Calculated properties

| formula | space group | system | method | remark | result |
|---|---|---|---|---|---|
| tetragonal ZnAlBO4 | I-4 | -0.8% biaxial strain in the (001) plane | r²SCAN+D4 | - | lowest Γ-point phonon frequency excluding acoustic modes (imaginary reported as negative) 189.1 cm-1; ε∞ (isotropic average) 2.964; static refractive index n(0) averaged over directions 1.722; double refraction (ne − no) -0.002 |
| hexagonal ScCuIn | P63/mmc | - | vdW-DF-C09 | - | electronic density of states near the Fermi level (within about 0.2 eV) 0.715 states/eV per atom |
| B2Al4P5As | P3m1 | +0.75% biaxial strain in the (0001) plane | HSE06 | - | εzz (z normal to the (0001) plane) -0.324 % |
| SrAgPt2Sn | I-4m2 | - | PBEsol | - | electronic density of states near the Fermi level (within about 0.2 eV) 0.448 states/eV per atom; G_VRH 22.30 GPa; Young's modulus E in the Hill approximation 62.25 GPa; C11 113.9 GPa; C12 76.64 GPa; C13 98.73 GPa |
| monoclinic MnPt5 | P2/m | - | AM05 | - | net magnetic moment μ 0.78 μ_B/atom |
| trigonal InMnGaF6 | P312 | -3% biaxial strain in the (0001) plane | PBEsol | doubtful: two programs disagree under PBEsol | computed band-gap energy 1.99 eV |
| rhombohedral CsRb2BiF6 | R3 | - | GAM | - | effective mass of electrons 1.38 mₑ |
| monoclinic MgVBr4 | P2/m | - | HSE06+D3(BJ) | - | net magnetic moment μ 0.50 μ_B/atom |